DFT results

When KGdSe4 (P4/nbm) is calculated with r2SCAN+rVV10, the m<sub>e</sub>* (∥ ab) is 0.38 m_e and the electron effective mass along c is 4.8 m_e.
We ran r²SCAN on Na<sub>2</sub>Ru<sub>2</sub>O<sub>7</sub> (C2/m) and found that its electron effective mass m<sub>e</sub>* at 5° from a is 3.7 m_e and its effective electron mass at 5° to the ab-plane normal is 9.8 m_e.
When Rb<sub>2</sub>AgPu<sub>3</sub>O<sub>12</sub> (R-3m) is calculated with r²SCAN, the m<sub>e</sub>* (∥ ab) is 1.4 m_e.
When C<sub>10</sub>H<sub>11</sub>N<sub>3</sub>O<sub>4</sub> (P-1) is calculated with r2SCAN+rVV10, the electron effective mass m<sub>e</sub>* at 2° from a is 5.6 m_e and the electron effective mass at 9° from the normal to the ac plane is 23 m_e.
We ran r2SCAN+rVV10 on GeH<sub>3</sub>SBr<sub>3</sub> (Pc) and found that its electron effective mass m<sub>e</sub>* at 4° from a is 0.11 m_e, its effective electron mass at 4° to the ab-plane normal is 0.96 m_e and its electron m* (∥ b) is 1.1 m_e.
We ran r2SCAN+rVV10 on CsCuS (Cmcm) and found that its electron effective mass along c is 0.18 m_e, its effective electron mass in the a direction is 0.89 m_e and its electron m* (∥ b) is 0.98 m_e.
We ran r2SCAN+rVV10 on C<sub>17</sub>H<sub>20</sub>O<sub>2</sub> (P-1) and found that its electron effective mass at 7° from [1−10] is 13 m_e, its m<sub>e</sub>* at 25° from the (100) plane normal is 21 m_e and its m<sub>e</sub>* at 6° from c is 42 m_e.
We ran r2SCAN+U on RbVF<sub>4</sub> (Cmmm) and found that its electron m* (∥ b) is 30 m_e.
We ran r2SCAN+U on Zn<sub>2</sub>NiSeO<sub>6</sub> (C2/c) and found that its electron effective mass m<sub>e</sub>* at 17° from a is 0.29 m_e, its electron m* (∥ b) is 0.34 m_e and its effective electron mass at 17° to the ab-plane normal is 0.37 m_e.
When Ba<sub>2</sub>Si<sub>2</sub>Te<sub>5</sub> (Pna2<sub>1</sub>) is calculated with r2SCAN+rVV10, the electron effective mass along c is 0.32 m_e, the effective electron mass in the a direction is 0.70 m_e and the electron m* (∥ b) is 1.7 m_e.
We ran r²SCAN on Ba<sub>4</sub>GaIr<sub>2</sub>O<sub>10</sub> (Cmc2<sub>1</sub>) and found that its electron effective mass along c is 14 m_e and its effective electron mass in the a direction is 19 m_e.
When Tl<sub>3</sub>YI<sub>6</sub> (C2) is calculated with r2SCAN+rVV10, the electron m* (∥ b) is 0.58 m_e, the electron effective mass at 8° from [10−1] is 0.62 m_e and the electron effective mass at 11° from [101] is 0.75 m_e.
When CuVF<sub>6</sub> (P-1) is calculated with r²SCAN, the electron effective mass at 8° from [10−1] is 1.8 m_e, the electron effective mass at 12° from [101] is 4.4 m_e and the electron effective mass at 3° from the normal to the ac plane is 15 m_e.
We ran r²SCAN on Pb(N<sub>3</sub>)Br (Pnma) and found that its electron effective mass along c is 0.41 m_e, its electron m* (∥ b) is 0.83 m_e and its effective electron mass in the a direction is 2.7 m_e.
When Rb<sub>2</sub>NaMnF<sub>6</sub> (I4/mmm) is calculated with r2SCAN+U, the m<sub>e</sub>* (∥ ab) is 3.6 m_e.
When La<sub>3</sub>Mg<sub>2</sub>Sb<sub>3</sub>O<sub>14</sub> (R-3m) is calculated with r²SCAN, the m<sub>e</sub>* (∥ ab) is 0.43 m_e and the electron effective mass along c is 0.46 m_e.